{"compound": "gallium bismuth arsenide Ga4Bi3As", "space_group": "P-43m", "system": "(100) facet", "method": "r²SCAN+rVV10", "E_surf [J/m2]": 0.6}
{"compound": "Nb2GeC MAX phase", "space_group": "P63/mmc", "method": "isotropic Eliashberg theory in r²SCAN", "r2SCAN superconducting transition temperature from isotropic Eliashberg theory including any spin-orbit correction [K]": 0.4}
{"compound": "ordered MgTe0.5Se0.5", "space_group": "P-4m2", "system": "temperature: 300, mass of: Mg, mass: 65.4", "method": "Boltzmann equation in r²SCAN, with Mg's mass set to 65.4", "orientation-averaged phonon thermal conductivity at 300 K from the Boltzmann transport equation using r²SCAN and a modified mass for one element [W/m·K]": 10.76, "lattice thermal conductivity along the most conductive direction at 300 K (BTE, r2SCAN, atomic mass of one element changed) [W/m·K]": 11.32, "lowest directional κL at 300 K (r2SCAN, phonon BTE, mass of one element altered) [W/m·K]": 9.65, "κL,max/κL,min at 300 K (r²SCAN, BTE, mass of one element modified)": 1.17, "isotopically pure average lattice thermal conductivity at 300 K (r2SCAN, BTE, one element's mass changed) [W/m·K]": 11.20, "average phonon linewidth-to-frequency ratio at 300 K from the r2SCAN Boltzmann transport equation with the mass of one element modified [%]": 0.91}
{"compound": "niobium molybdenum selenide Nb3MoSe8", "space_group": "Pm", "method": "r2SCAN", "relative spread of the superconducting gap Δk across the Fermi surface in r2SCAN [%]": 110, "clean-limit coherence length (r2SCAN) [nm]": 5, "London magnetic penetration depth of the defect-free crystal from r2SCAN [nm]": 179, "λep⟨(ħω)²⟩ with the r²SCAN functional [meV²]": 325, "logarithmic average phonon frequency ω_log in r2SCAN [meV]": 8.5}
{"compound": "Pd8Te", "space_group": "I4/mmm", "method": "r²SCAN+rVV10", "V/N [Å3/atom]": 15}
{"compound": "intermetallic CaPdAu2", "space_group": "P4/mmm", "system": "non-spin-polarized", "method": "r2SCAN", "ΔEf [eV/atom]": -0.6}
{"compound": "intermetallic Zr5AuIn2", "space_group": "P4/mmm", "method": "PBEsol", "ΔEf [eV/atom]": -0.4}
{"compound": "tin selenide Sn3Se4", "space_group": "R-3m", "method": "r2SCAN", "modulus of elasticity in shear [GPa]": 11, "Young's modulus [GPa]": 29}